DFT results

alpha-quartz silica in P3221, point defect Fe_i, charge +2, spin 2, about C1 symmetry, nucleus: O with 2 Si at 1.66 to 1.67 Å and 1 Fe at 2.25 Å, 2.25 Å from the atom with the most spin / r²SCAN on HSE06 geometries (remark: in a test radical the isotropic part was over 25% off the all-electron value) / isotropic ¹⁷O hyperfine coupling a -9.67 MHz / axial ¹⁷O hyperfine coupling b (A∥ = a + 2b) -2.13 MHz
monoclinic HfO2(-111) hydroxylated to 2.3 bridged and 2.3 terminal OH groups/nm², O atom (in CHO2; bonded to C, and to Hf of the surface; one of 2 alike) of reacted HCOOH (split into CHO2 (on Hf) and H (on O)), areal coverage of 0.76 per square nanometer / r²SCAN on r²SCAN+rVV10 geometries (remark: other products may be lower) / Bader charge of O (ground state) -1.24 e / Bader charge of O (with the core hole, counting its charge) -0.71 e / adsorbate's gain of Bader electrons with the core hole (which overstates the charge transfer) 0.20
an isolated pair of neutral Ti and As atoms, lowest electronic state found, relative to the separate atoms / scalar-relativistic MP2 (remark: not checked against measurements; less sure, as one determinant describes the pair poorly) / interaction energy (1.2 Å apart) 43.72 eV / interaction energy (1.6 Å apart) 6.103 eV / interaction energy (2 Å apart) -0.964 eV
IrAl in Pm-3m, freestanding 0.75-nm-thick (100)-oriented thin film, 5 atomic planes, top and bottom surfaces terminated by aluminum / DFT (r2SCAN) (remark: magnetic here, unlike the bulk, perhaps spuriously) / largest atomic magnetic moment 0.12 μB / lowest atomic magnetic moment (negative if opposed to the largest) -0.12 μB / net sum of the atomic magnetic moments (per 5-atom cell) 0.00 μB
a-InGaZnO4 at a low density of 4.75 g/cm³, Ga atom (bonded to 4 O at 1.84 to 1.91 Å), pristine, quenched model 3 / LAK on r²SCAN geometries (remark: such values missed their lab check; a learned potential made the glass) / quadrupole coupling C_Q of ⁷¹Ga 20.9 MHz
anatase TiO2 with 1 Zn for Ti and 2 interstitial H in 8 formula units, lowest arrangement found, stress-free, space group P1, the ideal anatase cell's axes a ≤ b, single domain at 0 K and fixed strain / r²SCAN+rVV10 with PBEsol's Born charges and ε∞ (remark: this method missed its lab check; the cell is polar, so this may be a frozen ferroelectric's response) / lowest principal static permittivity 22.7 / middle principal static permittivity 67.9 / highest principal static permittivity 75.1
clean Si(001)-(2×1) surface, band of the twist of SiH2 bonded to two Si (mixed with the motion of the slab's own bonds; one mode per cell) at the reacting site after the step SiH2(g) → SiH2* (at the two atoms of one dimer (bare Si and bare Si)), 2.4 nm² supercell / DFT-PBEsol (remark: not checked against measurements; the product may have lower forms) / infrared intensity (per cell, field normal to the surface) 0.0 km/mol
AlN(10-10), with one NH2 on each top Al and one H on each top N, after replacing 2.2 NH2 per nm² by F, reaction NH2(surface) + HF(g) → F(surface) + NH3(g), surface unit cell of 0.93 nm² / RPBE//r²SCAN+rVV10 (remark: not checked against measurements) / mean reaction energy (from zero up to this coverage) -1.56 eV / mean reaction energy (from 1.1 per nm² up to this coverage) -1.57 eV
RuAl in Pm-3m, step along [011] on the Al-ended (100) surface, unreconstructed, one layer high, from the vicinal (2 -1 1) surface with terraces 4.2 Å wide, second lowest-energy edge termination in PBEsol at midway chemical potentials, whose least coordinated atom is Al with 4 neighbours, with 1 more Al atom per period than the crystal and its terraces would have, for the Ru atom with 13 neighbours within 3.09 Å / DFT-PBEsol / outward displacement from the bulk site (normal to the vicinal surface) 0.02 Å / mean change in its bond lengths from the bulk -0.4 % / centre of its occupied d states (relative to the Fermi level) -2.27 eV
Ru(0001) with one hcp-bound O atom per four top-layer Ru atoms (2×2 periodicity), Cl atom (bonded to Si; one of 2 alike) of intact adsorbed Si(nPr)Cl3, areal coverage of 0.99 per square nanometer / r²SCAN on r²SCAN+rVV10 geometries (remark: at best metastable, as a reacted form is lower; the hole is probably overscreened in this small cell; a charge-transfer final state, so the main line may lie higher) / Bader charge of Cl (with the core hole, counting its charge) -0.08 e / adsorbate's gain of Bader electrons with the core hole (which overstates the charge transfer) 0.53
gaseous AlMeI2, name: diiodo(methyl)aluminium / B2GP-PLYP-D3(BJ)//ωB97X-D3(BJ) / vertical ionization energy 9.37 eV / adiabatic ionization energy 9.04 eV
carbon in Fd-3m, point defect Be_C, -2 charge state, 1 × 10²⁰ defects per cm³, excluding phonon scattering by free carriers / HSE06 (partly with r²SCAN force constants) + T-matrix and Boltzmann transport (remark: the same calculation in r2SCAN missed its lab check on dopants that give free carriers; from a small supercell, whose images affect the defect strongly) / lattice thermal conductivity at 300 K (free paths limited by boundaries to 20 nm) 72.1 W/(m K) / lattice thermal conductivity at 300 K (free paths limited by boundaries to 100 nm) 244 W/(m K) / lattice thermal conductivity at 300 K (free paths limited by boundaries to 1000 nm) 720 W/(m K)
O2 on O/Rh(211) at an O precoverage of 16.9 atoms/nm², 1.07 nm² surface supercell / rev-vdW-DF2 (remark: this method missed its lab check on clean surfaces; the surface itself rearranges; the layer rearranges into a higher form than its reference, and a lower one may exist; an adsorbed state may be short-lived; it may split as it lands; the layer has a lower arrangement that the search missed; may include a further rebuilding of the surface; the layer is metastable) / change in adsorption energy from the clean surface (positive if weaker) 0.57 eV
oxygen vacancy (V_O) in the vicinity of the β-Ga2O3(-201)/amorphous Al2O3 interface, 0.8 Å into the β-Ga2O3 from interface 2, at a site bonded to 3 Ga / hybrid DFT (HSE06) (remark: one site in one model; includes a wider rearrangement of the stack; this method missed its lab check) / transition level above valence band of β-Ga2O3 (+2/0) 3.19 eV / transition level below conduction band of β-Ga2O3 (+2/0) 1.00 eV / transition level above valence band of amorphous Al2O3 (+2/0) 2.49 eV / transition level below conduction band of amorphous Al2O3 (+2/0) 2.95 eV
gaseous Rh(C5Me5)(CO), name: carbonyl(pentamethylcyclopentadienyl)rhodium / ωB97M-V//ωB97X-D3(BJ) (remark: not checked against measurements; spin-contaminated; lacks the spin-orbit correction) / anion vertical detachment energy 1.55 eV
Hf (single atom) / free-standing pristine 1L 1H-WSe2 / r²SCAN+rVV10 (remark: this method missed its lab check; a lower state that displaces an atom of the sheet isn't counted) / binding energy (at its deepest site, against the free atom, positive if bound) 2.81 eV / energy relative to bulk Hf (at its deepest site) 3.87 eV